Ti4Ir2Co4NiPtAl4 (I-42m, tetragonal), uniaxial strain ∥ [001]: +1% / GGA-PBEsol / density of states within about 0.4 eV of the Fermi level 0.647 states/eV per atom / spin polarisation near the Fermi level 13.47 % / largest spin moment on one atom 0.749 μB / energy relative to the unstrained cell 0.265 meV/atom / uniaxial stress, positive in tension 0.373 GPa
Ba3Tl2O6 (I4/mmm, tetragonal) / AM05 / density of states within about 0.4 eV of the Fermi level 0.083 states/eV per atom
Nb2Cu3Ti (P63/mmc, hexagonal) / vdW-DF2 / density of states within about 0.4 eV of the Fermi level 0.836 states/eV per atom
Mo2Re2SSe7 (Cm, monoclinic), uniaxial strain ∥ [001]: +1.6% / r2SCAN+rVV10 / density of states within about 0.4 eV of the Fermi level 0.176 states/eV per atom
BaFePtP2 (F222, orthorhombic) / MGGAC / density of states within about 0.4 eV of the Fermi level 0.548 states/eV per atom / largest spin moment on one atom 2.650 μB
YZnPb (P63/mmc, hexagonal), biaxially strained by -1.5% in the (11-20) plane / WC / density of states within about 0.4 eV of the Fermi level 0.202 states/eV per atom
Ru6In5P (Immm), on the lattice of Ru6Al5P / HSE / density of states within about 0.4 eV of the Fermi level 0.311 states/eV per atom
Ni3C (Pnma, orthorhombic) / r²SCAN / density of states within about 0.4 eV of the Fermi level 0.639 states/eV per atom / energy relative to the R-3c structure 31.09 meV/atom
TiSn3S4Se4 (Pm, monoclinic), uniaxial strain ∥ [010]: +3% / TM / density of states within about 0.4 eV of the Fermi level 0.257 states/eV per atom
Pd6Te5S (R32, rhombohedral) / MS1 / density of states within about 0.4 eV of the Fermi level 0.499 states/eV per atom
Nb4CO2N (P4/mmm, tetragonal) / r²SCAN / density of states within about 0.4 eV of the Fermi level 0.494 states/eV per atom
PdPtB (Fdd2) / HSE / density of states within about 0.4 eV of the Fermi level 0.201 states/eV per atom
Y6P3As2Bi (C2/m, monoclinic) / r²SCAN / density of states within about 0.4 eV of the Fermi level 0.106 states/eV per atom
Ti3Ru3IrPt2Sn3 (Imm2, orthorhombic) / SG4 (remark: doubtful: the average over energy may be far from the value at the Fermi level itself, and can even change the other way) / density of states within about 0.4 eV of the Fermi level 0.405 states/eV per atom
In5Ga3As8 (C2/m) / r²SCAN (remark: doubtful) / density of states within about 0.4 eV of the Fermi level 0.459 states/eV per atom
Mn3GaVSe8 (R3m, rhombohedral), biaxially strained by -0.5% in the (0001) plane / r²SCAN (remark: doubtful) / density of states within about 0.4 eV of the Fermi level 0.270 states/eV per atom / spin polarisation near the Fermi level 48.80 % / largest spin moment on one atom 2.975 μB